{"formula": "InAlO3", "sg": "P63/mmc", "case": "neutral In vacancy, 30-atom cell, from the pure elements", "xc": "PBE+D3(BJ)", "remark": "doubtful: it includes the strain energy of another functional's geometry", "defect formation enthalpy ΔHf [eV]": 8.8}